Calculated properties

formula  space group  case  theory  remark  result
OH-terminated m-HfO₂(001) (7.6 bridging OH nm⁻²)  -  Mg atom (in C5H5Mg; bonded to 5 C, and to 3 O of the surface) of the adsorbed product of the step O-H* + MgCp2 → O-Mg(C5H5)* + CpH, coverage 0.95 per nm²  HSE06 ΔSCF on r2SCAN+rVV10 geometries  not checked against measurements; the product may have lower forms  ΔBE of Mg 2p3/2 vs. 10-fold C-coordinated Mg in gas-phase Mg(C5H5)2 -1.62 eV
the reaction HfNF* → HfN* + F* on Hf/N-terminated HfN(100)  -  -  harmonic transition-state theory on rev-vdW-DF2  this method missed its lab check on barriers  lg(k_fwd/s⁻¹) at 200 °C 0.9; lg(k_fwd/s⁻¹) at 300 °C 3.0; lg(k_fwd/s⁻¹) at 400 °C 4.4; lg(k_rev/s⁻¹) at 300 °C, site-normalised, unit coverages 6.2
In-Ga-O in the amorphous phase (In:Ga at. ratio 3:1)  -  In atom (neighbours O at 2.05, 2.06, 2.11 and 2.23 Å; H at 2.10 Å; nearest metal In at 3.30 Å; 2.1 Å from the defect) at an O vacancy holding two H (charge +2; as one H on metal and a hydroxyl; the missing O was bonded to 4 In; nearest metals In at 2.2 Å, In at 2.2 Å, In at 2.2 Å, In at 2.7 Å and In at 3.8 Å)  HSE06 on r2SCAN geometries  such values missed their lab check, which had only other elements; a learned potential made the glass  QCC C_Q for In-115 179 MHz; quadrupolar asymmetry 0.70
CH₃CH(ads) → CH₃(ads) + CH(ads) on Ir(100)  -  -  harmonic transition-state theory on rev-vdW-DF2  this method missed its lab check on barriers  lg(k_fwd/s⁻¹) at 200 °C 1.0; lg(k_fwd/s⁻¹) at 300 °C 3.1; lg(k_fwd/s⁻¹) at 400 °C 4.6; lg(k_rev/s⁻¹) at 300 °C, site-normalised, unit coverages -2.2
anatase-type TiO₂ with Ti-site co-doping by 1 La and 1 Sb per 16 formula units  -  lowest arrangement found, stress-free, space group P1, the ideal anatase cell's axes a ≤ b  GGA-PBEsol  not checked against measurements; functionals give different space groups; the cell is polar, so this may be a frozen ferroelectric's response; includes local shifts around the defects  ionic polarization calculated from formal charges 7.2 μC/cm2
α-cristobalite SiO₂(101) with a single-silanol density of 4.9 nm⁻²  -  band of the Si-O stretch of O bonded to Mo and Si (mixed with the Mo-O stretch of O bonded to Mo and Si; one mode per cell) at the reacting site after the step O-MoCl4* + H2S → O-MoCl3(SH)* + HCl (earlier: MoCl5 binds at O-H and loses Cl as HCl), 1.6 nm² cell  rev-vdW-DF2  not checked against measurements; the product may have lower forms  IR band intensity per simulation cell (electric field along the surface normal) 440 km/mol
Ga-Zn-O in the amorphous phase (Ga:Zn at. ratio 1:1)  -  Ga atom (bonded to 5 O; 2.70 Å from the defect) at interstitial H (charge +1; as a hydroxyl; nearest metals Zn at 2.4 Å, Zn at 2.4 Å, Zn at 2.4 Å, Zn at 2.7 Å and Ga at 2.7 Å)  HSE06 on r2SCAN geometries  such values missed their lab check; a learned potential made the glass  C_Q(⁷¹Ga) -20.3 MHz
pristine RuAl(110)  -  ordered monolayer of the carboxylic acid C9H18O2 (R-COOH → RCOO* + ½ H2, R = octyl), 5.32 molecules per nm², 2 per cell  rev-vdW-DF2  not checked against measurements; r2SCAN+rVV10's magnetism here may be an artefact  grafting energy per molecule from the vapour onto the ungrafted surface (favourable when negative) -1.96 eV; ΔE_rxn per unit area (vs uncoated surface + gas, negative if exothermic) -10.4 eV/nm²; bare-substrate work function 4.95 eV
tetragonal strontium titanate  I4/mcm  Hg_Ti, net spin 0 μB at charge +2 and 1 μB at charge +1  HISS + one-dimensional multiphonon theory with HSE06 coupling  one charge is never the lowest (negative U); depends on the cell's size; may include a distortion of the host itself; other routes probably dominate; such values missed their lab check badly, and real capture can be far faster  direct MPE electron capture cross section at 300 K (initial charge +2) 1.1e-17 cm²; hole-capture cross section of the +1 charge state at 300 K, direct multiphonon process 6.7e-18 cm²
bare W(110) surface  -  O atom (in C4O4W; bonded to C, and to W of the surface) of the adsorbed product of the step W(CO)5* → W(CO)4* + CO* (earlier: W(CO)6 dissociates at its bond to CO), coverage 0.88 per nm²  PBEsol ΔSCF on r2SCAN+rVV10 geometries  its lab check passed, but had no case like this; the product may have lower forms  O 1s binding energy (referenced to the Fermi level, calibrated to one measured line) 530.91 eV
product complex of the gas-phase protolysis Rh(EtCp)(CO)2 + HCl → RhCl(CO)2 + EtCpH  -  singlet; EtCpH: 1-ethylcyclopentadiene  ωB97X-D3(BJ)  -  d(Rh–C) for the bond broken by the reaction 2.31 angstrom; Rh-C MBO (bond broken on reaction) 0.72; d(H–Cl) for the bond broken by the reaction 4.99 angstrom; H-Cl MBO (bond broken on reaction) 0.00; separation of the rhodium and chlorine atoms between which the reaction forms a bond 2.32 angstrom; rhodium-chlorine bond order from Mayer analysis for the bond that the reaction forms 0.73
CH2CH2OH adsorbed on Mo(110) precovered with 8.9 Cl per nm²  -  1.12 nm² cell  RPBE//rev-vdW-DF2  the same calculation in rev-vdW-DF2 missed its lab check on clean surfaces; the layer rearranges into a higher form than its reference, and a lower one may exist  ΔEf (vs. CH₄(g), H₂O(g), H₂(g)) 4.36 eV; shift in adsorption energy vs. the clean surface (positive if weaker) 2.17 eV
gas-phase dissociation Hdmamp → CH2NMe2 + (CH3)2COH  -  parent molecule: 1-dimethylamino-2-methyl-2-propanol  CCSD(T)//ωB97X-D3(BJ)  not checked against measurements  D_0 3.34 eV
gaseous SiH3(NC4H8)  -  name: (pyrrolidino)silane  G0W0@ωB97X-D3(BJ)//ωB97X-D3(BJ)  -  EB of occupied level 1 (numbered from the HOMO, degenerate levels grouped) 8.7 eV; EB of occupied level 2 (numbered from the HOMO, degenerate levels grouped) 11.9 eV; EB of occupied level 3 (numbered from the HOMO, degenerate levels grouped) 12.0 eV; EB of occupied level 4 (numbered from the HOMO, degenerate levels grouped) 12.2 eV; EB of occupied level 5 (numbered from the HOMO, degenerate levels grouped) 12.3 eV; EB of occupied level 6 (numbered from the HOMO, degenerate levels grouped) 12.6 eV
aqueous cleavage of the Si-H bond of Si-H at a corner of a ten-atom cage cut from silicon and capped with H, as on a (111) face (a cluster model of silicon) by HF2⁻ with NH4⁺  -  3 further explicit waters, etchant at 1 mol/L, its parts already together, direct path with no adduct  LC-ωPBE-D3(BJ)/SMD//B3LYP-D4  this method missed its lab check  Gibbs free energy of the reactant complex relative to the separated reactants at 25 °C 24.3 kJ/mol; free energy barrier measured from the isolated reactants at 25 °C for forming Si–F and breaking Si–H with H transfer 136.1 kJ/mol; G_rel of the product complex (25 °C, reference: infinitely separated reactants) -3.0 kJ/mol
gas-phase ligand exchange ScCl3 + Si(CH3)3(N(CH3)2) → Sc(N(CH3)2)Cl2 + SiCl(CH3)3  -  -  r2SCAN-D4//ωB97X-D3(BJ)  not checked against measurements  heat of reaction ΔH at 298 K 19.3 kJ/mol
H₂(ads) → 2 H(ads) on the Ru(101̄5) surface with a preadsorbed PhEt coverage of 2.4 nm⁻²  -  1.69 nm² cell, PhEt: ethylbenzene  RPBE//rev-vdW-DF2  not checked against measurements; an adsorbed state may be short-lived; it may split as it lands  reaction energy for separately adsorbed reactants and products -1.39 eV
a Si dangling bond (backed by two Si and one O) near the interface of SiO2 on Si0.75Ge0.25(001) strained to Si  -  0.7 Å into the Si0.75Ge0.25 from interface 2, total charge 0, reaction: Si• + H2O → Si-OH + H  RPBE  one path at one site in one model; the bonds that change differ from those named; the released atom ends up bonded, not free; only one step of a longer route, starting from an intermediate; not checked against measurements  reverse reaction barrier 0.90 eV
c-boron nitride  -  Cr_B, net spin 4 μB at charge -1 and 5 μB at charge -2  r²SCAN  such barriers missed their lab check, and real ones can be far lower  classical thermal barrier for electron capture from the 1D configuration-coordinate model, starting charge state -1 0.09 eV; nonradiative electron capture barrier in the Marcus approximation, charge state -1 before capture 0.09 eV
HZO  Pc  La_Zr-Ta_Hf complex, polar orthorhombic phase, Hf and Zr in alternate (001) planes, charge 0  r²SCAN  such values missed their lab check  ΔEB(O 1s) w.r.t. perfect bulk (initial-state approx., 1 atom, 3.1 Å from defect center) -0.06 eV; ΔEB(O 1s) w.r.t. perfect bulk (initial-state approx., 1 atom, 3.2 Å from defect center) -0.32 eV; ΔEB(O 1s) w.r.t. perfect bulk (initial-state approx., 1 atom, 3.4 Å from defect center) 0.15 eV; ΔEB(O 1s) w.r.t. perfect bulk (initial-state approx., 1 atom, 3.5 Å from defect center) -0.27 eV; ΔEB(O 1s) w.r.t. perfect bulk (initial-state approx., 1 atom, 3.7 Å from defect center) 0.17 eV; ΔEB(O 1s) w.r.t. perfect bulk (initial-state approx., 1 atom, 3.8 Å from defect center) 0.42 eV
otherwise hydrogen-terminated Ge(110) surface  -  reaction F* + H* → HF(g) (recombinative desorption) at two bonded surface atoms (Ge-F and Sn-H), 1.36 nm² cell  rev-vdW-DF2//r2SCAN+rVV10  not checked against measurements  ΔE to the non-interacting products (reaction energy) 0.96 eV; ΔE_rxn (adsorbed products, before desorption) 0.68 eV; desorption energy of the gas-phase product 0.28 eV
diamond-cubic Ge  Fd-3m  In on Ge's site next to S on Ge's site, in its lowest form at each charge  DD-r2SCAN  -  V_rel (q = 0) 14.3 Å^3; slope of the defect formation energy versus biaxial strain in the (001) plane (tensile positive) for charge state 0 -86 meV/%; strain derivative of the defect formation energy for uniaxial stress along [110] (tensile strain positive), charge state 0, minimum over defect orientations -65 meV/%; strain sensitivity of the defect formation energy under [110] uniaxial tensile stress, signed maximum over orientations (q = 0) -19 meV/%
Se substituted for the threefold N of a dangling bond backed by two Si and one Ga, near the interface of Si₃N₄ with the polar faces of Al₀.₂₅Ga₀.₇₅N  -  1.3 Å into the amorphous Si3N4 from interface 1, the metal face, (0001), of Al0.25Ga0.75N against Si3N4  TASK  one site in one model; one charge is only metastable; the glass itself may hold the carrier; the same calculation in HSE06 missed its lab check  ε(+1/0) − E_VBM, Al₀.₂₅Ga₀.₇₅N 0.58 eV
MgO  Fm-3m  S on O's site, charge +1, spin 1/2, about D2h symmetry, nucleus: Mg with 5 O at 1.94 to 2.14 Å and 1 S at 2.32 Å, 2.32 Å from the atom with the most spin, mean of 4 alike  r2SCAN on HSE06 geometries  the isotropic part lacks core polarization  isotropic hyperfine constant a(²⁵Mg) 1.36 MHz; ²⁵Mg axial hyperfine parameter b (A∥ = a + 2b) -0.48 MHz
YAG (YAG)  -  Ir_Y  DD-RSH-CAM  spin-orbit coupling matters here, and is left out; less sure for a partly filled d or f shell; the host's gap may be too wide  (2-/-) charge transition level above the VBM 5.35 eV; (2-/-) charge transition level below the CBM 2.72 eV
otherwise H-covered 4H-SiC(0001)  -  reaction H2O(g) → OH* + H* (dissociative adsorption) at two neighbouring top atoms (bare Si and bare Si), 0.98 nm² cell  RPBE//r2SCAN+rVV10  not checked against measurements; its electronic state is in doubt  product energy referenced to the separated reactants -3.48 eV
unsupported (111) nanosheet comprising 2 cationic layers of orthorhombic Pca21-ZrO₂  -  polar axis c, with 4 × (O replaced by 2 F) on each face per 46 Å² cell, faces named by its polarization as cut  r2SCAN+rVV10  not checked against measurements; the film left that phase as it relaxed, and what it became depends on the search; the phase may yet survive in DFT  surface excess stress per side of the slab, parallel to the 7.17 Å cell axis (negative if compressive) 0.28 N/m; excess stress per surface transverse to the 7.17 Å cell edge (positive values tensile) -1.61 N/m; absolute in-plane excess shear stress per surface parallel to the 7.17 Å cell edge 0.08 N/m
metal-insulator-metal stack (amorphous Al₂O₃, TaN(001) electrodes, O excess of 4.8 atoms/nm²)  -  Ta atom (bonded to 1 C at 1.82 Å and 5 N at 2.14 to 2.67 Å; bonded to the added C; 0.3 Å outside the electrode's outer plane) at C on O's site (2.1 Å into the amorphous Al2O3 from the electrode's outer plane) in a stack  r2SCAN ΔSCF  atoms' shifts narrowly missed their lab check; one small model of the interface; the stack has a lower, rebuilt form  ΔBE (Ta 4f, same atom, with defect minus without) -1.39 eV
TaN  P-6m2  Ar trapped at a vacancy of N, Ar next to 6 Ta and 8 N  r²SCAN  -  Bader charge on Ar -0.58 e; Ar Bader volume 12.2 Å^3
amorphous In-Ga-Zn oxide (In:Ga:Zn = 2:1:3)  -  Zn atom (neighbours O at 1.98, 2.00, 2.08 and 2.14 Å; H at 1.87 Å; nearest metal In at 2.92 Å; 1.86 Å from the defect) at interstitial H (charge -1; as H on metal; nearest metals Zn at 1.9 Å, In at 1.9 Å, Zn at 2.1 Å, Zn at 2.2 Å and In at 3.4 Å)  LAK on r2SCAN geometries  such values missed their lab check; a learned potential made the glass; usually not the lowest form at this charge; includes a lasting rearrangement of the glass  ⁶⁷Zn quadrupolar coupling constant C_Q -16.0 MHz; quadrupolar asymmetry 0.56
rearranged form of amorphous Al2O3 with F  -  one impact of a neutral 35 eV Ar atom, incident along the normal, aimed at a point 0.1 Å from the highest Al atom, on a line that passes 0.84 Å from F 1.3 Å above the top and 0.10 Å from Al at the top, slab at 0 K, depths below the host's highest atom, negative above it  r2SCAN molecular dynamics  one trajectory, not a mean; a learned potential made the glass  potential energy gain after 1 fs -0.02 eV; potential energy gain after 6 fs 0.12 eV; potential energy gain after 11 fs 1.61 eV; potential energy gain after 16.1 fs 7.54 eV; potential energy gain after 18.2 fs 8.89 eV; potential energy gain after 22.9 fs 4.95 eV
non-crystalline In–Ga–Zn oxide with [In]:[Ga]:[Zn] = 3:1:2  -  O atom (of those within 4 Å) whose 1s level changes most at an O vacancy (charge +2)  r2SCAN with a full core hole  such values missed their lab check; a learned potential made the glass; some sites aren't minima in HSE06; some sites include a lasting rearrangement of the glass  mean change in the first moment of the O K-edge absorption spectrum of each atom on introducing the defect, over the 3 O atoms bonded to 3 In 0.06 eV; per-atom defect-induced shift of the O K-edge centroid, averaged over the 3 O sites coordinated by 1 In, 1 Ga and 1 Zn -0.34 eV